At the r²SCAN + SOC level, Ag2In2Te3S (space group C2) shows a depth of the split-off band below the valence-band maximum of 0.48 eV, a SOC-induced valence-band spin splitting of 9 meV, a valence-band spin-splitting strength αv of 0.52 eV Å, a CB spin splitting of 8 meV and a conduction-band spin-splitting coefficient α of 0.74 eV Å.
At the r²SCAN + SOC level, ordered Mg0.75Cd0.25S (space group P-43m) shows a depth of the split-off band below the valence-band maximum of 0.076 eV, a SOC-induced valence-band spin splitting of 0.00 meV and a CB spin splitting of 0.00 meV.
At the r²SCAN + SOC level, Ba3PN (space group P63/mmc) shows a depth of the split-off band below the valence-band maximum of 0.11 eV, a SOC-induced valence-band spin splitting of 0.00 meV, a valence-band spin-splitting strength αv of 0.00 eV Å, a CB spin splitting of 0.00 meV and a conduction-band spin-splitting coefficient α of 0.00 eV Å.
At the r²SCAN + SOC level, NaZn2GaS4 (space group I-42m) shows a depth of the split-off band below the valence-band maximum of 0.068 eV, a SOC-induced valence-band spin splitting of 0.00 meV, a valence-band spin-splitting strength αv of 0.06 eV Å and a CB spin splitting of 0.00 meV.
At the r²SCAN + SOC level, MgGa2Te4 (space group I-4) shows a depth of the split-off band below the valence-band maximum of 0.83 eV, a SOC-induced valence-band spin splitting of 0.00 meV, a valence-band spin-splitting strength αv of 0.12 eV Å, a CB spin splitting of 0.00 meV and a conduction-band spin-splitting coefficient α of 0.08 eV Å.
At the r²SCAN + SOC level, Na3SbO3 (space group I-43m) shows a depth of the split-off band below the valence-band maximum of 0.021 eV, a SOC-induced valence-band spin splitting of 0.00 meV and a CB spin splitting of 0.00 meV.
According to r²SCAN + SOC, half-Heusler HfNiPb has a depth of the split-off band below the valence-band maximum of 0.031 eV, a SOC-induced valence-band spin splitting of 37 meV, a CB spin splitting of 14 meV and a conduction-band spin-splitting coefficient α of 0.34 eV Å.
At the r²SCAN + SOC level, cubic antiperovskite Na3OCl shows a depth of the split-off band below the valence-band maximum of 0.030 eV, a SOC-induced valence-band spin splitting of 0.00 meV, a valence-band spin-splitting strength αv of 0.00 eV Å, a CB spin splitting of 0.00 meV and a conduction-band spin-splitting coefficient α of 0.00 eV Å.
According to r²SCAN + SOC, MgCdTeSe (space group Cc) has a depth of the split-off band below the valence-band maximum of 0.62 eV, a SOC-induced valence-band spin splitting of 0.00 meV, a valence-band spin-splitting strength αv of 0.11 eV Å, a CB spin splitting of 0.00 meV and a conduction-band spin-splitting coefficient α of 0.13 eV Å.
At the r²SCAN + SOC level, Cs3IrF6 (space group C2/m) shows a depth of the split-off band below the valence-band maximum of 0.75 eV, a SOC-induced valence-band spin splitting of 0.00 meV, a valence-band spin-splitting strength αv of 0.00 eV Å, a CB spin splitting of 0.00 meV and a conduction-band spin-splitting coefficient α of 0.00 eV Å.
At the r²SCAN + SOC level, KYRuH6 (space group F-43m) shows a depth of the split-off band below the valence-band maximum of 0.13 eV, a SOC-induced valence-band spin splitting of 0.00 meV, a CB spin splitting of 0.00 meV and a conduction-band spin-splitting coefficient α of 0.08 eV Å.
At the r²SCAN + SOC level, Ca2ZnAsP (space group Cmc21) shows a depth of the split-off band below the valence-band maximum of 0.15 eV, a SOC-induced valence-band spin splitting of 0.00 meV, a valence-band spin-splitting strength αv of 0.11 eV Å and a CB spin splitting of 0.00 meV.
According to r²SCAN + SOC, ordered Mg0.5Zn0.5Se (space group Pmn21) has a depth of the split-off band below the valence-band maximum of 0.37 eV, a SOC-induced valence-band spin splitting of 0.00 meV, a valence-band spin-splitting strength αv of 0.12 eV Å and a CB spin splitting of 0.00 meV.
At the r²SCAN + SOC level, ordered Hg0.5Cd0.5Se (space group I-42d) shows a depth of the split-off band below the valence-band maximum of 0.29 eV, a SOC-induced valence-band spin splitting of 5 meV, a CB spin splitting of 0.00 meV and a conduction-band spin-splitting coefficient α of 0.37 eV Å.
According to r²SCAN + SOC, defect chalcopyrite HgAl2Se4 has a depth of the split-off band below the valence-band maximum of 0.36 eV, a SOC-induced valence-band spin splitting of 0.00 meV, a valence-band spin-splitting strength αv of 0.09 eV Å and a CB spin splitting of 0.00 meV.
According to r²SCAN + SOC, K2LiAgTe2 (space group Ibam) has a depth of the split-off band below the valence-band maximum of 0.63 eV, a SOC-induced valence-band spin splitting of 0.00 meV, a valence-band spin-splitting strength αv of 0.00 eV Å, a CB spin splitting of 0.00 meV and a conduction-band spin-splitting coefficient α of 0.00 eV Å.
At the r²SCAN + SOC level, Rb2LiScBr6 (space group Fm-3m) shows a depth of the split-off band below the valence-band maximum of 0.28 eV, a SOC-induced valence-band spin splitting of 0.00 meV, a valence-band spin-splitting strength αv of 0.00 eV Å, a split-off gap in the conduction band of 0.029 eV and a CB spin splitting of 0.00 meV.
According to r²SCAN + SOC, Ba3AsN (space group P63/mmc) has a depth of the split-off band below the valence-band maximum of 0.25 eV, a SOC-induced valence-band spin splitting of 0.00 meV, a valence-band spin-splitting strength αv of 0.00 eV Å, a CB spin splitting of 0.00 meV and a conduction-band spin-splitting coefficient α of 0.00 eV Å.
At the r²SCAN + SOC level, Ca6Pb2NH (space group Fm-3m) shows a depth of the split-off band below the valence-band maximum of 1.01 eV, a SOC-induced valence-band spin splitting of 0.00 meV, a valence-band spin-splitting strength αv of 0.00 eV Å, a CB spin splitting of 0.00 meV and a conduction-band spin-splitting coefficient α of 0.00 eV Å.
According to r²SCAN + SOC, Cs3LaF6 (space group C2/m) has a depth of the split-off band below the valence-band maximum of 0.28 eV, a SOC-induced valence-band spin splitting of 0.00 meV, a valence-band spin-splitting strength αv of 0.00 eV Å, a CB spin splitting of 0.00 meV and a conduction-band spin-splitting coefficient α of 0.00 eV Å.